Simulation summary

According to MACE-MPA-0+D3(BJ) (machine-learned potential), the neutral Se vacancy (site 1 of 3) in Ag2 Ba1 Ge1 S1 Se3 (P1, triclinic) (32 atoms per supercell, pure elements as reference) has a formation energy of 1.7 eV.
At the HSE06 level, the neutral Rh vacancy in Ca2 Ge1 Rh1 Sn1 (C2/m, monoclinic) (30 atoms per supercell, pure elements as reference) (remark: doubtful: it includes the strain energy of another functional's geometry) shows a formation energy of 2.6 eV.
According to PBEsol, a neutral Zn-on-Al antisite in LaZnAl (C2/m) (24-atom cell, from the pure elements) has a formation energy of 0.2 eV.
At the PBEsol level, the neutral Cs vacancy in Br2 Cl4 Cs2 Zr1 (C2/m, monoclinic) (36 atoms per supercell, pure elements as reference) shows a formation energy of 5.3 eV.